RbMnZrF₇ [C2/m, monoclinic]; r2SCAN+U+rVV10; ρ_calc: 4.09 g/cc
NaCaLa6Al12Th8Si12O20 [R-3m]; r2SCAN; ρ_calc: 5.70 g/cc; signed distance to the hull of all other phases (positive above): 60 meV per atom; cohesive energy Ec: 6.09 eV/atom; N(EF): 0.05 per eV per atom
Cd₃Si₆As₈ [P4₃32, cubic]; r2SCAN+rVV10; ρ_calc: 4.58 g/cc; signed distance to the hull of all other phases (positive above): 12 meV per atom; cohesive energy Ec: 3.52 eV/atom
Sr₃Sc₄O₉ [R3, rhombohedral]; r2SCAN; ρ_calc: 4.45 g/cc; cohesive energy Ec: 6.48 eV/atom
Ta3Zn3N [Fd-3m]; r2SCAN; ρ_calc: 12.93 g/cc; signed distance to the hull of all other phases (positive above): 0 meV per atom; cohesive energy Ec: 5.24 eV/atom; N(EF): 0.52 per eV per atom
Zn₂TiGeN₄ [I4̄, tetragonal]; r2SCAN; ρ_calc: 5.47 g/cc; signed distance to the hull of all other phases (positive above): 26 meV per atom; cohesive energy Ec: 4.51 eV/atom
K₃FeO₄ [Pnma, orthorhombic]; r2SCAN+U; ρ_calc: 2.93 g/cc; signed distance to the hull of all other phases (positive above): 3 meV per atom
HgCd₂BeTe₄ [Pmn2₁, orthorhombic]; r2SCAN+rVV10; ρ_calc: 6.32 g/cc; signed distance to the hull of all other phases (positive above): 16 meV per atom; cohesive energy Ec: 2.56 eV/atom
Be4Al3Si5C7N3 [R3m]; r2SCAN+rVV10; ρ_calc: 3.09 g/cc; signed distance to the hull of all other phases (positive above): 47 meV per atom; cohesive energy Ec: 6.06 eV/atom
AlCrV₂O₈ [P1̄, triclinic]; r2SCAN+U; ρ_calc: 3.90 g/cc; signed distance to the hull of all other phases (positive above): 23 meV per atom
NdCrS₃ [P2₁/c, monoclinic]; r2SCAN; ρ_calc: 4.69 g/cc
Be2Mn2Al3Rh5Se16 [P2/m]; r2SCAN; ρ_calc: 5.86 g/cc; signed distance to the hull of all other phases (positive above): 27 meV per atom; cohesive energy Ec: 4.05 eV/atom
Cd₂Zn₃InGa₄As₅S₅ [Pmm2, orthorhombic]; r2SCAN; ρ_calc: 4.92 g/cc; signed distance to the hull of all other phases (positive above): 28 meV per atom; cohesive energy Ec: 3.12 eV/atom
Na₂SnGeI₃Br₃ [R3, rhombohedral]; r2SCAN+rVV10; ρ_calc: 4.02 g/cc; signed distance to the hull of all other phases (positive above): 78 meV per atom; cohesive energy Ec: 2.80 eV/atom
Ba3Ti3O6(BO3)2 [P31m]; r2SCAN; ρ_calc: 4.95 g/cc; signed distance to the hull of all other phases (positive above): 12 meV per atom; cohesive energy Ec: 6.55 eV/atom
Nb11VO12 [I4/mmm]; r2SCAN+U; ρ_calc: 7.07 g/cc; signed distance to the hull of all other phases (positive above): 14 meV per atom; N(EF): 0.29 per eV per atom
Fe3O2F4 [P42/mnm]; r2SCAN+U; ρ_calc: 4.51 g/cc; signed distance to the hull of all other phases (positive above): 29 meV per atom
La₂HgO₄ [P3̄m1, trigonal]; r2SCAN; ρ_calc: 6.86 g/cc; signed distance to the hull of all other phases (positive above): -76 meV per atom; cohesive energy Ec: 5.63 eV/atom
Ac2BiO2 [Cmce]; r2SCAN; ρ_calc: 8.78 g/cc; signed distance to the hull of all other phases (positive above): -110 meV per atom; cohesive energy Ec: 5.88 eV/atom
V5ReH3 [Cm]; r2SCAN; ρ_calc: 8.40 g/cc; signed distance to the hull of all other phases (positive above): 79 meV per atom; cohesive energy Ec: 4.45 eV/atom; N(EF): 0.23 per eV per atom
Na₃Li₂SrNbNiAs₄ [Pm, monoclinic]; r2SCAN+rVV10; ρ_calc: 4.00 g/cc; signed distance to the hull of all other phases (positive above): 123 meV per atom; cohesive energy Ec: 3.37 eV/atom
Nb5O8F7 [C2/m]; r2SCAN+rVV10; ρ_calc: 3.94 g/cc; signed distance to the hull of all other phases (positive above): 11 meV per atom; cohesive energy Ec: 6.27 eV/atom; N(EF): 0.29 per eV per atom
HfTa₂N [P4/nmm, tetragonal]; r2SCAN; ρ_calc: 15.27 g/cc; signed distance to the hull of all other phases (positive above): 57 meV per atom; cohesive energy Ec: 7.67 eV/atom; N(EF): 0.57 per eV per atom
OsIr₂Al₂Ge₅ [I4/mmm, tetragonal]; r2SCAN; ρ_calc: 9.94 g/cc; signed distance to the hull of all other phases (positive above): 127 meV per atom; cohesive energy Ec: 5.19 eV/atom; N(EF): 0.29 per eV per atom
Li₂Ca₈O₉ [R3̄m, rhombohedral]; r2SCAN; ρ_calc: 3.24 g/cc; signed distance to the hull of all other phases (positive above): 8 meV per atom; cohesive energy Ec: 5.40 eV/atom
CaNd3Sc4Te8 [P-3m1]; r2SCAN; ρ_calc: 5.97 g/cc; signed distance to the hull of all other phases (positive above): 38 meV per atom; N(EF): 0.56 per eV per atom
spinel MnRh₂O₄; r2SCAN+U; ρ_calc: 6.70 g/cc; signed distance to the hull of all other phases (positive above): -15 meV per atom
SiAs₄S₈ [I4̄, tetragonal]; r2SCAN+rVV10; ρ_calc: 2.86 g/cc; signed distance to the hull of all other phases (positive above): 38 meV per atom; cohesive energy Ec: 3.47 eV/atom
Ta₆C₃N [R3, rhombohedral]; r2SCAN; ρ_calc: 14.91 g/cc; signed distance to the hull of all other phases (positive above): 75 meV per atom; cohesive energy Ec: 8.25 eV/atom; N(EF): 0.45 per eV per atom
half-Heusler LaPtBi; r2SCAN; ρ_calc: 10.80 g/cc; cohesive energy Ec: 5.13 eV/atom; N(EF): 0.006 per eV per atom
InNb₂O₆ [P4₂/mnm, tetragonal]; r2SCAN; ρ_calc: 6.03 g/cc; signed distance to the hull of all other phases (positive above): 74 meV per atom; cohesive energy Ec: 6.13 eV/atom; N(EF): 0.05 per eV per atom
BiNi₂Au₅O₁₂ [Cm, monoclinic]; r2SCAN+U; ρ_calc: 7.19 g/cc; signed distance to the hull of all other phases (positive above): 149 meV per atom